monoclinic hafnia (space group P2<sub>1</sub>/c), C–La defect pair (CO–LaHf), charge -2, spin 1/2, on the O site with 4 Hf at a mean 2.20 Å, about C1 symmetry, nucleus: Hf with 6 O at 2.05 to 2.34 Å and 1 C at 2.15 Å, 2.15 Å from the atom with the most spin by HSE (remark: the isotropic part lacks core polarization) → isotropic hyperfine coupling constant of ¹⁷⁷Hf -16.8 MHz, ¹⁷⁷Hf anisotropic hyperfine parameter b (A∥ = a + 2b) 1.93 MHz